Computed values

SnSi2C3 [Cmc2_1] | PBE+D3 (remark: doubtful: it includes the strain energy of another functional's geometry) | enthalpy of formation: 0.1 eV per atom
ordered Sn0.25Si0.75O2 [Cmmm], neutral vacant O site (next to 3 Si), 24-atom cell, from the pure elements | DFT-r2SCAN (remark: doubtful: it includes the strain energy of another functional's geometry) | energy of formation: 6.7 eV
HfZrCN [R3m], P substituting for N (next to 6 Hf), 1 in 8 | DFT-PBEsol | density of states within about 0.4 eV of the Fermi energy: 0.260 states/eV per atom
ordered PtS0.5Se1.5 [P3m1] | PBE+D3(BJ) | unit-cell parameter a: 3.724 Å | lattice parameter c: 19.08 Å
ordered AlAs0.5P0.5 [P-4m2], neutral vacant P site, 32-atom cell | revPBE | M_tot per cell: 1 μB | maximum atom-resolved spin moment: 0.045 μB
LaP5 (lanthanum pentaphosphide) [P2_1/m], neutral vacant P site (5-fold site), 36-atom cell | DFT-PBEsol | mean outward displacement of first-shell atoms from the defect site: -0.297 Å | max. displacement of host atoms: 0.598 Å
Al2NP [P3m1], (11-20) surface, 5.2 Å film | DFT-HSE06 | calculated energy band gap: 2.3 eV
(0 0 1)-oriented B31 nickel monosilicide surface, 11.0 Å film | DFT-PBEsol | work function Φ: 4.5 eV; vs measured: NiSi (Pnma): work function 4.82 eV
Ba3SnRu2O9 [P-3m1] | SevenNet-0 (machine-learned potential) | enthalpy of formation: -1.9 eV per atom
ordered Ca3Si0.25Ge0.75O [Pmm2] | DFT-PBEsol (remark: doubtful: the gap is so narrow that the bands may be crossed or inverted) | calculated energy band gap: 0.0 eV
ScAl3O6 [Cm], neutral vacant Al site (site 2 of 3), 30-atom cell, from the pure elements | r2SCAN+D3(BJ) (remark: doubtful: it includes the strain energy of another functional's geometry) | energy of formation: 12.2 eV
ScNbSi4 [I4/mmm] | DFT-PBEsol | density of states within about 0.4 eV of the Fermi energy: 0.527 states/eV per atom